[r²SCAN] FeRuRhGa (F-43m): ⟨V_Bader⟩(Fe) = 10.0 Å3, ⟨V_Bader⟩(Ru) = 16.1 Å3, ⟨V_Bader⟩(Rh) = 16.1 Å3, ⟨V_Bader⟩(Ga) = 11.0 Å3
[r²SCAN] Ti5Rh4Ga (P4/mmm): mean atomic volume = 15 Å3/atom
[r²SCAN] α-Gd2NCl3: shear modulus of elasticity = 27.5 GPa, tensile modulus = 72.0 GPa, Poisson's ratio = 0.31, density = 5.34 g cm⁻³, modulus of hydrostatic compression = 63.2 GPa, universal elastic anisotropy (A_U) = 1.1
[r²SCAN] Ti4CuSnC2 (P-6m2, hexagonal): unscreened Drude plasma energy = 3.49 eV, minimum unscreened ħω_p over polarizations = 2.43 eV, lowest plasmon excitation energy = 15.60 eV, solar-weighted absorptance of an optically thick sample = 47 %, T_vis of a 10 nm film = 28 %, width of the energy range where the principal components of Re ε differ in sign = 0.00 eV